{"compound": "MgSnN2", "space_group": "R3m", "method": "PW91", "formation energy [eV/atom]": -0.37}
{"compound": "V2Ho2O7 pyrochlore", "method": "PBE+U", "formation energy [eV/atom]": -3.25}
{"compound": "Fe2RuBiO6", "space_group": "R3, no. 146", "method": "GGA-PBEsol", "remark": "not the ground state; doubtful: the run may have ended in a false, metastable or unconverged electronic or spin state", "formation energy [eV/atom]": -1.08}
{"compound": "AuAg2I3", "space_group": "P-3m1, no. 164", "method": "r2SCAN+D3(BJ)-ATM", "remark": "doubtful: it includes the strain energy of another functional's geometry", "formation energy [eV/atom]": -0.26}
{"compound": "NiCo3Si8", "space_group": "Cmmm, no. 65", "method": "GGA-PBE", "remark": "doubtful: it includes the strain energy of another functional's geometry", "formation energy [eV/atom]": -0.44}
{"compound": "VBiO3", "space_group": "P4mm, no. 99", "method": "DFT-LDA", "remark": "doubtful: it includes the strain energy of another functional's geometry", "formation energy [eV/atom]": -1.84}
{"compound": "ordered Mg0.2Cd0.8Se", "space_group": "I-4m2, no. 119", "method": "GGA-PBE", "remark": "doubtful: it includes the strain energy of another functional's geometry", "formation energy [eV/atom]": -0.73}
{"compound": "AuLaO2", "space_group": "P-6m2, no. 187", "method": "RPBE", "remark": "doubtful: it includes the strain energy of another functional's geometry", "formation energy [eV/atom]": -1.60}